Relaxed structures from a DFT study of Fe on Ga's site in GaAs (F-43m)

They can include metastable forms and reference structures, such as a clean host or a free molecule. Learned potentials proposed many of the starting structures, and made any amorphous part.

A periodic cell (As128FeGa127, charge -1, net moment 4 μB), relaxed in DD-r2SCAN (8.6% exact exchange):
256
Lattice="-11.3152 11.3152 11.3152 11.3152 -11.3152 11.3152 11.3152 11.3152 -11.3152" pbc="T T T"
Ga 11.346 8.495 -8.488
Ga 8.494 11.346 -8.488
As 7.075 7.076 -7.075
As 12.729 7.063 -7.059
As 9.901 9.902 -7.08
As 7.062 12.73 -7.059
Ga 5.661 5.662 -5.662
Ga 11.318 5.653 -5.651
Ga 8.493 8.494 -5.665
Ga 5.652 11.319 -5.651
As 7.073 4.245 -4.245
As 12.73 4.238 -4.237
As 4.245 7.074 -4.245
As 9.9 7.073 -4.244
As 7.072 9.901 -4.244
As 4.237 12.731 -4.237
Ga 5.654 2.831 -2.833
Ga 11.315 2.825 -2.825
Ga 16.984 2.82 -2.82
Ga 8.487 5.659 -2.83
Ga 14.147 5.654 -2.825
Ga 5.659 8.488 -2.83
Ga 11.317 8.486 -2.831
Ga 2.825 11.316 -2.825
Ga 8.486 11.317 -2.831
Ga 5.653 14.148 -2.825
Ga 2.819 16.985 -2.82
As 7.066 1.414 -1.414
As 12.732 1.412 -1.412
As 4.244 4.245 -1.414
As 9.899 4.242 -1.414
As 15.562 4.24 -1.413
As 1.413 7.066 -1.414
As 7.073 7.073 -1.414
As 12.73 7.071 -1.414
As 4.241 9.9 -1.414
As 9.901 9.901 -1.415
As 1.412 12.732 -1.412
As 7.07 12.73 -1.414
As 4.239 15.563 -1.413
Fe -0.001 0 0
Ga 5.643 0 0
Ga 11.315 0 0
Ga 16.987 0 0
Ga 2.812 2.813 -0.027
Ga 8.481 2.827 -0.002
Ga 14.148 2.827 0.003
Ga -0.001 5.643 0
Ga 5.656 5.657 -0.004
Ga 11.315 5.656 0
Ga 2.826 8.482 -0.002
Ga 8.487 8.487 -0.001
Ga -0.001 11.315 0
Ga 5.656 11.315 0
Ga 2.826 14.149 0.003
Ga -0.001 16.987 0
As 1.403 -1.404 1.418
As 7.066 -1.414 1.415
As 12.732 -1.412 1.413
As 18.402 -1.41 1.414
As -1.405 1.404 1.418
As 4.227 1.41 1.414
As 9.898 1.412 1.413
As 15.564 1.414 1.415
As 1.409 4.228 1.414
As 7.067 4.24 1.413
As 12.73 4.242 1.414
As -1.414 7.066 1.415
As 4.239 7.067 1.413
As 9.9 7.071 1.414
As 1.412 9.898 1.413
As 7.07 9.9 1.414
As -1.413 12.732 1.413
As 4.241 12.731 1.414
As 1.413 15.564 1.415
As -1.41 18.402 1.414
Ga 5.654 -2.831 2.833
Ga 11.315 -2.825 2.826
Ga 16.984 -2.82 2.82
Ga 2.82 -0.031 2.827
Ga 8.481 -0.002 2.829
Ga 14.148 0.002 2.829
Ga -0.032 2.82 2.827
Ga 5.645 2.82 2.82
Ga 11.314 2.825 2.826
Ga 16.975 2.831 2.833
Ga 2.819 5.646 2.82
Ga -2.831 5.654 2.833
Ga 8.482 5.654 2.825
Ga 14.142 5.659 2.831
Ga -0.003 8.482 2.829
Ga 5.653 8.483 2.825
Ga 11.313 8.487 2.831
Ga -2.826 11.316 2.826
Ga 2.825 11.314 2.826
Ga 8.486 11.313 2.831
Ga 0.001 14.148 2.829
Ga 5.659 14.143 2.831
Ga -2.82 16.985 2.82
Ga 2.83 16.976 2.833
As 7.073 -4.245 4.246
As 12.73 -4.238 4.238
As 9.899 -1.415 4.244
As 15.562 -1.414 4.242
As 1.413 1.413 4.235
As 7.067 1.414 4.242
As 12.73 1.414 4.244
As 4.239 4.239 4.24
As 9.899 4.238 4.238
As 15.556 4.245 4.246
As -4.246 7.074 4.246
As 1.413 7.068 4.242
As 7.068 7.069 4.239
As 12.729 7.073 4.244
As -1.415 9.9 4.244
As 4.237 9.899 4.238
As 9.9 9.901 4.245
As -4.238 12.731 4.238
As 1.414 12.73 4.244
As 7.072 12.729 4.244
As -1.414 15.562 4.242
As 4.245 15.557 4.246
As 4.252 -1.415 4.256
As -1.416 4.252 4.256
Ga -0.001 0 5.648
Ga 5.661 -5.662 5.663
Ga 11.318 -5.653 5.652
Ga 2.832 -2.833 5.66
Ga 8.488 -2.832 5.661
Ga 14.147 -2.827 5.655
Ga 5.662 -0.004 5.664
Ga 11.315 0 5.658
Ga -2.833 2.833 5.66
Ga 2.821 2.821 5.651
Ga 8.483 2.827 5.655
Ga 14.141 2.832 5.661
Ga -5.663 5.662 5.662
Ga -0.004 5.662 5.664
Ga 5.653 5.653 5.653
Ga 11.311 5.653 5.652
Ga -2.833 8.488 5.661
Ga 2.826 8.483 5.655
Ga 8.482 8.482 5.656
Ga -5.654 11.319 5.652
Ga -0.001 11.315 5.658
Ga 5.652 11.311 5.652
Ga -2.827 14.147 5.655
Ga 2.831 14.142 5.661
As 7.075 -7.076 7.075
As 4.246 -4.247 7.077
As 9.901 -4.247 7.074
As 1.414 -1.414 7.07
As 7.077 -1.416 7.078
As 12.729 -1.415 7.072
As -1.415 1.414 7.07
As 4.242 1.414 7.072
As 9.9 1.415 7.072
As -4.247 4.246 7.077
As 1.414 4.242 7.072
As 7.069 4.241 7.07
As 12.728 4.247 7.074
As -7.077 7.076 7.075
As -1.416 7.077 7.078
As 4.241 7.07 7.07
As 9.9 7.063 7.059
As -4.248 9.902 7.074
As 1.415 9.901 7.072
As 7.062 9.9 7.059
As -1.416 12.73 7.072
As 4.246 12.729 7.074
Ga 8.495 -5.67 8.495
Ga 14.145 -5.661 8.482
Ga 5.661 -2.833 8.49
Ga 11.317 -2.833 8.487
Ga 2.828 -0.002 8.484
Ga 8.489 -0.001 8.49
Ga -0.003 2.829 8.484
Ga 5.655 2.827 8.485
Ga 11.313 2.833 8.487
Ga -2.833 5.662 8.49
Ga 2.827 5.656 8.485
Ga 8.484 5.661 8.482
Ga -5.67 8.495 8.495
Ga -0.001 8.49 8.49
Ga 5.66 8.484 8.482
Ga 11.283 8.495 8.489
Ga -2.834 11.317 8.487
Ga 2.833 11.313 8.487
Ga 8.494 11.284 8.489
As 9.905 -7.087 9.902
As 7.075 -4.248 9.902
As 4.244 -1.415 9.901
As 9.902 -1.417 9.903
As 1.413 1.414 9.9
As 7.073 1.415 9.901
As -1.416 4.244 9.901
As 4.241 4.242 9.901
As 9.901 4.249 9.901
As -4.248 7.075 9.902
As 1.415 7.073 9.901
As 7.069 7.07 9.901
As 12.724 7.087 9.902
As -7.088 9.905 9.902
As -1.418 9.903 9.903
As 4.248 9.902 9.901
As 9.911 9.911 9.898
As 7.087 12.725 9.902
Ga 8.502 -8.502 11.343
Ga 5.658 -5.658 11.32
Ga 2.827 -2.828 11.316
Ga 8.488 -2.834 11.318
Ga -0.001 0 11.315
Ga 5.658 0 11.315
Ga -2.828 2.828 11.316
Ga 2.827 2.828 11.314
Ga 8.488 2.833 11.313
Ga -5.659 5.658 11.32
Ga -0.001 5.659 11.315
Ga 5.658 5.658 11.311
Ga -8.503 8.502 11.343
Ga -2.834 8.488 11.318
Ga 2.833 8.488 11.313
Ga 8.502 8.502 11.288
As 7.069 -7.07 12.73
As 4.241 -4.242 12.73
As 1.413 -1.414 12.731
As 7.073 -1.415 12.73
As -1.414 1.414 12.731
As 4.244 1.415 12.73
As -4.242 4.242 12.73
As 1.414 4.244 12.73
As 7.075 4.248 12.728
As -7.071 7.07 12.73
As -1.416 7.073 12.73
As 4.247 7.075 12.728
Ga 5.655 -2.828 14.146
Ga 2.828 0.002 14.147
Ga 0.001 2.829 14.147
Ga 5.661 2.833 14.141
Ga -2.828 5.656 14.146
Ga 2.832 5.661 14.141
As 4.242 -1.414 15.559
As 1.414 1.414 15.561
As -1.415 4.242 15.559
As 4.246 4.246 15.554
Ga 2.821 -2.821 16.98
Ga -0.001 0 16.983
Ga -2.822 2.821 16.98
Ga 2.832 2.833 16.971
As 1.413 -1.413 18.395
As -1.414 1.413 18.395
As 4.252 1.415 18.374
As 1.414 4.252 18.375
Ga 2.82 0.031 19.804
Ga 0.031 2.82 19.804
As 1.403 1.404 21.213

A periodic cell (As128FeGa127, net moment 5 μB), relaxed in r2SCAN:
256
Lattice="-11.3358 11.3358 11.3358 11.3358 -11.3358 11.3358 11.3358 11.3358 -11.3358" pbc="T T T"
Ga 11.341 8.505 -8.504
Ga 8.504 11.342 -8.504
As 7.085 7.086 -7.085
As 12.753 7.084 -7.084
As 9.919 9.92 -7.088
As 7.083 12.754 -7.083
Ga 5.668 5.669 -5.668
Ga 11.334 5.668 -5.667
Ga 8.503 8.503 -5.67
Ga 5.667 11.335 -5.667
As 7.085 4.251 -4.251
As 12.752 4.251 -4.251
As 4.251 7.085 -4.251
As 9.918 7.086 -4.251
As 7.085 9.919 -4.251
As 4.25 12.753 -4.251
Ga 5.668 2.834 -2.834
Ga 11.335 2.834 -2.834
Ga 17.005 2.833 -2.832
Ga 2.834 5.668 -2.834
Ga 8.502 5.668 -2.834
Ga 14.17 5.668 -2.834
Ga 5.668 8.502 -2.834
Ga 11.336 8.502 -2.834
Ga 2.833 11.336 -2.834
Ga 8.502 11.336 -2.834
Ga 5.667 14.17 -2.834
Ga 2.832 17.006 -2.833
As 1.401 1.402 -1.402
As 7.084 1.417 -1.417
As 12.753 1.417 -1.417
As 18.423 1.416 -1.416
As 4.252 4.252 -1.418
As 9.918 4.251 -1.417
As 15.587 4.25 -1.417
As 1.416 7.084 -1.417
As 7.085 7.085 -1.417
As 12.752 7.085 -1.417
As 4.251 9.919 -1.417
As 9.918 9.919 -1.417
As 1.416 12.753 -1.417
As 7.084 12.753 -1.417
As 4.25 15.587 -1.417
As 1.415 18.424 -1.416
Fe 0 0 0
Ga 5.666 0 0
Ga 11.335 0 0
Ga 17.005 0 0
Ga 2.831 2.831 -0.006
Ga 8.501 2.834 0
Ga 14.17 2.834 0.001
Ga 0 5.666 0
Ga 5.668 5.668 0.001
Ga 11.335 5.668 0
Ga 2.833 8.502 0
Ga 8.502 8.502 0
Ga -0.001 11.336 0
Ga 5.667 11.336 0
Ga 2.833 14.17 0.001
Ga -0.001 17.006 0
As 1.401 -1.402 1.402
As 7.084 -1.417 1.417
As 12.753 -1.417 1.417
As 18.423 -1.416 1.416
As -1.402 1.402 1.402
As 4.247 1.416 1.416
As 9.918 1.417 1.417
As 15.587 1.417 1.417
As 1.415 4.248 1.416
As 7.084 4.25 1.417
As 12.752 4.251 1.417
As -1.417 7.084 1.417
As 4.25 7.085 1.417
As 9.918 7.085 1.417
As 1.416 9.919 1.417
As 7.084 9.919 1.417
As -1.417 12.753 1.417
As 4.25 12.753 1.417
As 1.416 15.587 1.417
As -1.416 18.424 1.416
Ga 5.668 -2.834 2.834
Ga 11.335 -2.834 2.834
Ga 17.005 -2.833 2.833
Ga 2.831 -0.006 2.832
Ga 8.501 0 2.834
Ga 14.17 0.001 2.834
Ga -0.006 2.831 2.832
Ga 5.665 2.833 2.833
Ga 11.335 2.834 2.834
Ga 17.003 2.834 2.834
Ga -2.835 5.668 2.834
Ga 2.832 5.666 2.833
Ga 8.501 5.668 2.834
Ga 14.169 5.668 2.834
Ga -0.001 8.502 2.834
Ga 5.667 8.502 2.834
Ga 11.335 8.502 2.835
Ga -2.834 11.336 2.834
Ga 2.833 11.336 2.834
Ga 8.501 11.335 2.835
Ga 0 14.17 2.834
Ga 5.668 14.17 2.834
Ga -2.833 17.006 2.833
Ga 2.834 17.004 2.834
As 1.415 1.416 4.248
As 7.085 -4.251 4.252
As 12.753 -4.251 4.251
As 4.252 -1.418 4.252
As 9.918 -1.417 4.251
As 15.587 -1.417 4.25
As 7.084 1.417 4.251
As 12.752 1.417 4.251
As -1.418 4.252 4.252
As 4.25 4.25 4.25
As 9.918 4.251 4.251
As 15.586 4.251 4.252
As -4.252 7.085 4.252
As 1.416 7.085 4.25
As 7.084 7.085 4.251
As 12.752 7.086 4.252
As -1.418 9.919 4.251
As 4.25 9.919 4.251
As 9.918 9.919 4.252
As -4.251 12.753 4.251
As 1.416 12.753 4.251
As 7.085 12.753 4.252
As -1.418 15.587 4.251
As 4.251 15.587 4.252
Ga 5.668 -5.668 5.669
Ga 11.334 -5.667 5.668
Ga 2.834 -2.834 5.668
Ga 8.501 -2.834 5.668
Ga 14.17 -2.834 5.668
Ga -0.001 0 5.666
Ga 5.668 0.001 5.669
Ga 11.335 0 5.668
Ga -2.835 2.834 5.668
Ga 2.832 2.833 5.666
Ga 8.501 2.834 5.668
Ga 14.169 2.834 5.668
Ga -5.669 5.669 5.669
Ga 0.001 5.668 5.669
Ga 5.667 5.667 5.668
Ga 11.336 5.668 5.668
Ga -2.835 8.502 5.668
Ga 2.833 8.502 5.668
Ga 8.501 8.502 5.668
Ga -5.668 11.335 5.668
Ga -0.001 11.336 5.668
Ga 5.667 11.337 5.668
Ga -2.834 14.17 5.668
Ga 2.834 14.17 5.668
As 7.085 -7.085 7.086
As 12.753 -7.084 7.084
As 4.251 -4.251 7.085
As 9.918 -4.251 7.086
As 1.416 -1.417 7.085
As 7.085 -1.417 7.085
As 12.752 -1.417 7.085
As -1.417 1.417 7.085
As 4.25 1.417 7.085
As 9.918 1.417 7.085
As -4.252 4.251 7.085
As 1.417 4.25 7.085
As 7.084 4.251 7.085
As 12.752 4.251 7.086
As -7.086 7.086 7.086
As -1.418 7.085 7.085
As 4.25 7.085 7.085
As 9.917 7.084 7.084
As -4.252 9.919 7.086
As 1.416 9.919 7.085
As 7.083 9.918 7.084
As -7.084 12.754 7.084
As -1.417 12.753 7.085
As 4.251 12.753 7.086
Ga 11.341 -8.504 8.505
Ga 8.503 -5.67 8.503
Ga 5.668 -2.834 8.502
Ga 11.336 -2.834 8.502
Ga 2.833 -0.001 8.502
Ga 8.502 0 8.502
Ga -0.001 2.834 8.502
Ga 5.667 2.834 8.502
Ga 11.335 2.834 8.502
Ga -2.835 5.668 8.502
Ga 2.833 5.668 8.502
Ga 8.501 5.668 8.502
Ga -5.67 8.503 8.503
Ga 0 8.502 8.502
Ga 5.667 8.502 8.502
Ga 11.329 8.505 8.505
Ga -8.505 11.342 8.505
Ga -2.835 11.336 8.502
Ga 2.834 11.335 8.502
Ga 8.504 11.33 8.505
As 9.919 -7.088 9.92
As 7.085 -4.251 9.919
As 4.251 -1.417 9.919
As 9.918 -1.417 9.919
As 1.416 1.417 9.919
As 7.084 1.417 9.919
As -1.418 4.251 9.919
As 4.25 4.251 9.919
As 9.918 4.252 9.919
As -4.252 7.086 9.919
As 1.416 7.085 9.919
As 7.083 7.084 9.918
As -7.089 9.92 9.92
As -1.418 9.919 9.919
As 4.251 9.919 9.919
As 9.933 9.934 9.934
Ga 8.504 -8.505 11.342
Ga 5.667 -5.667 11.335
Ga 2.833 -2.834 11.336
Ga 8.502 -2.834 11.337
Ga -0.001 0 11.336
Ga 5.667 0 11.336
Ga -2.834 2.834 11.336
Ga 2.833 2.834 11.336
Ga 8.502 2.834 11.336
Ga -5.668 5.668 11.335
Ga -0.001 5.668 11.336
Ga 5.667 5.668 11.337
Ga -8.505 8.505 11.342
Ga -2.835 8.502 11.337
Ga 2.834 8.502 11.336
Ga 8.504 8.505 11.33
As 7.083 -7.084 12.754
As 4.25 -4.251 12.753
As 1.416 -1.417 12.753
As 7.084 -1.417 12.753
As -1.417 1.417 12.753
As 4.251 1.417 12.753
As -4.251 4.251 12.753
As 1.416 4.251 12.753
As 7.085 4.251 12.753
As -7.084 7.084 12.754
As -1.417 7.085 12.753
As 4.251 7.086 12.753
Ga 5.667 -2.834 14.17
Ga 2.833 0.001 14.17
Ga 0 2.834 14.17
Ga 5.668 2.834 14.17
Ga -2.834 5.668 14.17
Ga 2.834 5.668 14.17
As 4.25 -1.417 15.587
As 1.416 1.417 15.588
As -1.418 4.25 15.587
As 4.251 4.251 15.587
Ga 2.832 -2.833 17.006
Ga -0.001 0 17.006
Ga -2.833 2.833 17.006
Ga 2.834 2.834 17.004
As 1.415 -1.416 18.424
As -1.416 1.416 18.424

A periodic cell (As128FeGa127, charge -1, net moment 4 μB), relaxed in r2SCAN:
256
Lattice="-11.3358 11.3358 11.3358 11.3358 -11.3358 11.3358 11.3358 11.3358 -11.3358" pbc="T T T"
As 9.939 12.731 -9.928
Ga 11.366 8.514 -8.508
Ga 8.512 11.368 -8.507
As 7.088 7.089 -7.087
As 12.751 7.078 -7.074
As 9.918 9.92 -7.094
As 7.076 12.753 -7.074
Ga 5.671 5.673 -5.672
Ga 11.338 5.665 -5.662
Ga 8.508 8.51 -5.675
Ga 14.172 8.497 -5.666
Ga 5.663 11.34 -5.662
As 7.085 4.253 -4.252
As 4.251 7.086 -4.252
As 9.917 7.086 -4.251
As 7.084 9.919 -4.251
As 12.753 4.246 -4.245
As 4.244 12.754 -4.245
Ga 5.663 2.835 -2.837
Ga 11.335 2.83 -2.83
Ga 17.014 2.825 -2.826
Ga 8.502 5.669 -2.835
Ga 14.172 5.664 -2.83
Ga 5.668 8.503 -2.835
Ga 11.336 8.502 -2.836
Ga 2.829 11.336 -2.83
Ga 8.501 11.338 -2.836
Ga 5.663 14.174 -2.83
Ga 2.824 17.015 -2.825
As 7.078 1.415 -1.416
As 12.754 1.415 -1.414
As 4.249 4.25 -1.417
As 9.916 4.249 -1.415
As 15.59 4.247 -1.416
As 1.415 7.078 -1.417
As 7.085 7.085 -1.417
As 12.752 7.084 -1.417
As 4.249 9.917 -1.416
As 9.918 9.92 -1.418
As 1.414 12.755 -1.414
As 7.083 12.753 -1.417
As 4.246 15.591 -1.415
Fe -0.002 0.001 0
Ga 5.652 0 0.001
Ga 11.334 0 0.001
Ga 17.017 0 0
Ga 2.814 2.814 -0.026
Ga 8.495 2.831 -0.001
Ga 14.173 2.832 0.003
Ga -0.001 5.653 0
Ga 5.665 5.665 -0.004
Ga 11.335 5.667 0.001
Ga 2.831 8.496 -0.002
Ga 8.502 8.502 0
Ga -0.001 11.335 0.001
Ga 5.666 11.335 0
Ga 2.831 14.174 0.004
Ga -0.001 17.018 0.001
As 1.393 -1.395 1.408
As 7.077 -1.416 1.419
As 12.753 -1.414 1.417
As 18.435 -1.412 1.417
As 4.234 1.411 1.417
As 9.914 1.415 1.417
As 15.591 1.416 1.417
As 1.411 4.235 1.416
As 7.079 4.247 1.417
As 12.752 4.25 1.417
As -1.417 7.079 1.417
As 4.247 7.079 1.416
As 9.918 7.084 1.418
As 1.415 9.915 1.416
As 7.083 9.918 1.417
As -1.415 12.755 1.417
As 4.249 12.753 1.418
As 1.415 15.592 1.418
As -1.414 18.436 1.417
As 4.249 18.421 1.417
Ga 5.662 -2.837 2.839
Ga 11.334 -2.83 2.832
Ga 17.014 -2.824 2.826
Ga 2.821 -0.032 2.83
Ga 8.495 -0.002 2.835
Ga 14.172 0.003 2.835
Ga -0.033 2.822 2.828
Ga 5.654 2.824 2.826
Ga 11.333 2.831 2.832
Ga 17.006 2.836 2.838
Ga -2.837 5.664 2.838
Ga 2.824 5.655 2.826
Ga 8.497 5.664 2.831
Ga 14.168 5.67 2.835
Ga -0.003 8.497 2.834
Ga 5.664 8.497 2.831
Ga 11.334 8.502 2.836
Ga -2.831 11.336 2.832
Ga 2.83 11.334 2.832
Ga 8.502 11.334 2.836
Ga 0.001 14.173 2.835
Ga 5.669 14.168 2.836
Ga -2.826 17.016 2.827
Ga 2.834 17.007 2.839
As 12.752 -4.245 4.247
As 1.414 1.416 4.243
As 4.246 4.247 4.249
As 9.916 4.247 4.248
As 1.416 7.08 4.25
As 7.081 7.081 4.248
As 4.247 9.917 4.246
As -4.246 12.754 4.247
As 7.085 -4.253 4.253
As 4.256 -1.418 4.263
As 9.916 -1.417 4.253
As 15.589 -1.415 4.251
As 7.079 1.416 4.251
As 12.752 1.418 4.252
As -1.418 4.258 4.261
As 15.584 4.253 4.253
As -4.254 7.086 4.252
As 12.752 7.086 4.252
As -1.417 9.917 4.252
As 9.919 9.919 4.253
As 1.417 12.753 4.253
As 7.085 12.752 4.252
As -1.417 15.59 4.251
As 4.252 15.585 4.253
Ga 5.671 -5.673 5.673
Ga 11.338 -5.664 5.663
Ga 8.502 -2.837 5.672
Ga 14.171 -2.832 5.666
Ga -0.002 0 5.657
Ga 5.669 -0.004 5.674
Ga 11.334 0.001 5.669
Ga -2.839 2.838 5.669
Ga 2.824 2.826 5.661
Ga 8.497 2.832 5.666
Ga 14.166 2.838 5.672
Ga -5.673 5.672 5.672
Ga -0.005 5.671 5.673
Ga 5.663 5.663 5.664
Ga 11.331 5.665 5.664
Ga -2.838 8.503 5.671
Ga 2.832 8.498 5.665
Ga 8.498 8.498 5.666
Ga -5.665 11.34 5.663
Ga 0 11.335 5.669
Ga 5.664 11.331 5.663
Ga -2.833 14.173 5.667
Ga 2.836 14.168 5.672
As 7.088 -7.089 7.088
As 4.252 -4.254 7.089
As 9.919 -4.255 7.087
As 1.415 -1.417 7.083
As 7.088 -1.418 7.091
As 12.751 -1.417 7.086
As -1.418 1.417 7.083
As 4.248 1.418 7.085
As 9.917 1.418 7.087
As 7.082 4.25 7.085
As -4.256 4.254 7.089
As 1.416 4.251 7.084
As 12.751 4.255 7.087
As -7.09 7.089 7.088
As -1.419 7.089 7.09
As 4.249 7.083 7.084
As 9.917 7.078 7.075
As -4.256 9.919 7.087
As 1.418 9.918 7.086
As 7.078 9.918 7.074
As -1.418 12.752 7.086
As 4.254 12.751 7.087
Ga 8.51 -5.68 8.51
Ga 14.17 -5.672 8.498
Ga 5.67 -2.838 8.506
Ga 11.336 -2.838 8.503
Ga 2.832 -0.001 8.5
Ga 8.503 -0.001 8.506
Ga -0.004 2.835 8.499
Ga 5.665 2.833 8.502
Ga 11.333 2.839 8.504
Ga -2.839 5.672 8.505
Ga 2.832 5.667 8.501
Ga 8.499 5.672 8.499
Ga -5.681 8.511 8.511
Ga -0.002 8.505 8.505
Ga 5.671 8.5 8.498
Ga 11.303 8.513 8.508
Ga -2.84 11.337 8.503
Ga 2.837 11.334 8.503
Ga 8.513 11.304 8.507
As 9.923 -7.101 9.919
As 7.087 -4.255 9.92
As 4.251 -1.417 9.919
As 9.92 -1.419 9.921
As 1.415 1.418 9.918
As 7.085 1.419 9.921
As -1.419 4.253 9.919
As 4.249 4.251 9.92
As 9.918 4.257 9.92
As -4.257 7.088 9.921
As 1.417 7.087 9.92
As 7.084 7.086 9.92
As 12.746 7.1 9.92
As -7.102 9.923 9.92
As -1.421 9.921 9.921
As 4.256 9.92 9.919
As 9.939 9.94 9.928
As 7.099 12.747 9.919
Ga 5.669 -5.67 11.34
Ga 2.833 -2.833 11.337
Ga 8.503 -2.839 11.338
Ga -0.001 0.001 11.336
Ga 5.668 0 11.337
Ga -2.834 2.834 11.336
Ga 2.832 2.834 11.336
Ga 8.503 2.839 11.335
Ga -5.671 5.67 11.341
Ga -0.001 5.67 11.336
Ga 5.668 5.671 11.333
Ga -2.841 8.504 11.339
Ga 2.837 8.505 11.335
Ga 8.519 8.521 11.31
Ga 8.52 -8.522 11.361
Ga -8.523 8.521 11.363
As 7.085 -7.086 12.752
As 4.25 -4.25 12.752
As 1.416 -1.416 12.754
As 7.085 -1.418 12.753
As -1.417 1.417 12.753
As 4.251 1.419 12.753
As -4.251 4.25 12.753
As 1.417 4.253 12.753
As 7.087 4.256 12.753
As -1.42 7.087 12.753
As 4.254 7.09 12.753
Ga 5.665 -2.833 14.172
Ga 2.833 0.002 14.172
Ga 0.001 2.834 14.172
Ga 5.671 2.838 14.168
Ga -2.834 5.667 14.172
Ga 2.836 5.673 14.167
As 4.25 -1.416 15.588
As 1.416 1.417 15.589
As -1.418 4.25 15.587
As 4.253 4.255 15.583
Ga 2.826 -2.826 17.011
Ga 0 0 17.014
Ga -2.827 2.826 17.011
Ga 2.837 2.838 17.002
As 1.415 -1.416 18.429
As -1.416 1.415 18.429
As 4.257 1.417 18.41
As 1.416 4.258 18.409
Ga 2.821 0.031 19.843
Ga 0.031 2.822 19.842
As 1.394 1.395 21.263
